Computed values

formula, space group, method, remark, result, experiment
K2SiCl6, Fm-3m, WC, -, VRH Poisson's ratio 0.263; isotropic aggregate V_P 3.426 km s⁻¹; isotropic aggregate V_S 1.942 km s⁻¹; θ_D from the mean sound velocity 220.7 K, -
BaSrZn2Ge2, P-3m1, PBEsol, -, VRH Poisson's ratio 0.214; isotropic aggregate V_P 4.137 km s⁻¹; isotropic aggregate V_S 2.496 km s⁻¹; θ_D from the mean sound velocity 280.4 K, -
Ti3TaO, Pm-3m, N12, -, VRH Poisson's ratio 0.350; isotropic aggregate V_P 5.636 km s⁻¹; isotropic aggregate V_S 2.706 km s⁻¹; θ_D from the mean sound velocity 375.6 K, -
NbPt2, Fd-3m, SG4, -, VRH Poisson's ratio 0.288; isotropic aggregate V_P 5.222 km s⁻¹; isotropic aggregate V_S 2.849 km s⁻¹; θ_D from the mean sound velocity 373.9 K, -
TaCo3S4, P-43m, PBEsol, not the ground state, VRH Poisson's ratio 0.236; isotropic aggregate V_P 3.408 km s⁻¹; isotropic aggregate V_S 2.004 km s⁻¹; θ_D from the mean sound velocity 252.4 K, -
CaF2-type cobalt disilicide, -, PBEsol, -, VRH Poisson's ratio 0.317; isotropic aggregate V_P 7.731 km s⁻¹; isotropic aggregate V_S 4.005 km s⁻¹; θ_D from the mean sound velocity 575.2 K, Debye temperature 510 K
ZrIrP, F-43m, PBEsol, -, VRH Poisson's ratio 0.349; isotropic aggregate V_P 5.232 km s⁻¹; isotropic aggregate V_S 2.519 km s⁻¹; θ_D from the mean sound velocity 322.9 K, -
ZrAuGa, F-43m, PBEsol, -, VRH Poisson's ratio 0.322; isotropic aggregate V_P 4.514 km s⁻¹; isotropic aggregate V_S 2.311 km s⁻¹; θ_D from the mean sound velocity 283.6 K, -
Mo, Pm-3n, r2SCAN, -, VRH Poisson's ratio 0.332; isotropic aggregate V_P 6.350 km s⁻¹; isotropic aggregate V_S 3.186 km s⁻¹; θ_D from the mean sound velocity 422.6 K, "Mo (Im-3m): longitudinal speed of sound 6.29 km/s (293 K), transverse speed of sound 3510 m/s; Mo (bcc, Im-3m): Poisson's ratio 0.31 (298 K), Debye temperature 380 K (mean value)"
CuSiSO2, Pmc21, r2SCAN+D3(BJ), -, VRH Poisson's ratio 0.265, -
Cs2NaAlBr6, Fm-3m, PET-MAD-S 1.6 (machine-learned potential), -, VRH Poisson's ratio 0.247; isotropic aggregate V_P 2.912 km s⁻¹; isotropic aggregate V_S 1.687 km s⁻¹; θ_D from the mean sound velocity 174.9 K, -
K2NbRuO6, Fm-3m, PBEsol, -, VRH Poisson's ratio 0.246; isotropic aggregate V_P 8.284 km s⁻¹; isotropic aggregate V_S 4.809 km s⁻¹; θ_D from the mean sound velocity 693.8 K, -
Sc3AlPb, Pm-3m, LDA, -, VRH Poisson's ratio 0.253; isotropic aggregate V_P 4.425 km s⁻¹; isotropic aggregate V_S 2.545 km s⁻¹; θ_D from the mean sound velocity 288.6 K, -
RhAgCu4, F-43m, HISS, -, VRH Poisson's ratio 0.327; isotropic aggregate V_P 4.645 km s⁻¹; isotropic aggregate V_S 2.357 km s⁻¹; θ_D from the mean sound velocity 333.6 K, -
MgLu3N, Pm-3m, r2SCAN, -, VRH Poisson's ratio 0.239; isotropic aggregate V_P 4.274 km s⁻¹; isotropic aggregate V_S 2.502 km s⁻¹; θ_D from the mean sound velocity 298.2 K, -
AgI, Fm-3m, PET-OMAD-S (machine-learned potential), -, VRH Poisson's ratio 0.367; isotropic aggregate V_P 2.850 km s⁻¹; isotropic aggregate V_S 1.305 km s⁻¹; θ_D from the mean sound velocity 146.3 K, "AgI (B3, F-43m): transverse speed of sound 0.86 km/s (polycrystal); AgI (phase not stated): longitudinal speed of sound 2.29 km/s (298 K), Debye temperature 134 K; AgI (β, P63mc): Poisson's ratio 0.4"